Task: estimate the DFT (PBEsol) result for C14 Os2Y [P63/mmc, #194] (remark: not checked against measurements; the lattice has imaginary phonons at 295 K in one or more functionals).
Answer: square of the intraband plasma energy along the a axis 14.2 eV² and square of the intraband plasma energy along the c axis 24.9 eV²